WMoSe3Te (space group C2/m)
functional: PBE+D3(BJ)
mh* (harmonic average over directions): 1.134 mₑ

Mg₄PbCaS₆O₂₄ (space group P-3)
functional: LAK
mh* (harmonic average over directions): 5.293 mₑ

ordered W₀.₅Mo₀.₅S₂ (space group Pmmn), free-standing 2D crystal, 1 monolayer
functional: rev-vdW-DF2
mh* (harmonic average over directions): 0.503 mₑ

Mo₂SSe₂Te (space group P2₁/m), free-standing 2D crystal, 1 monolayer
functional: r²SCAN+D3(BJ)
mh* (harmonic average over directions): 0.630 mₑ

Hf2PbSiO8 (space group I-4m2)
functional: PBEsol
mh* (harmonic average over directions): 1.460 mₑ

HfSnS4 (space group Imma)
functional: PBE
remark: doubtful
mh* (harmonic average over directions): 0.475 mₑ

Al₆AsP₂Sb₃ (space group P31m)
functional: PBE
remark: doubtful: the gap is so narrow that the bands may be inverted
mh* (harmonic average over directions): 0.249 mₑ

Ga₃In₃S₂Se₄ (space group Cm)
functional: PBE+D3(BJ)
mh* (harmonic average over directions): 0.202 mₑ

Si₃Ge₂Sn (space group Imm2)
functional: LDA
remark: doubtful: the gap is so narrow that the bands may be inverted
mh* (harmonic average over directions): 0.115 mₑ

Ga₂InSc₃N₆ (space group P3m1)
functional: PBEsol
mh* (harmonic average over directions): 0.644 mₑ
Voigt–Reuss–Hill shear modulus: 56.44 GPa
Hill Young's modulus EH: 150.7 GPa
second-order elastic constant C11: 238.9 GPa
second-order elastic constant C12: 117.8 GPa
second-order elastic constant C13: 120.0 GPa

Se2S (space group C2)
functional: PBE+D4
remark: doubtful
mh* (harmonic average over directions): 0.303 mₑ

GaInSc₂Si₄O₁₄ (space group C2)
functional: vdW-DF2
mh* (harmonic average over directions): 2.529 mₑ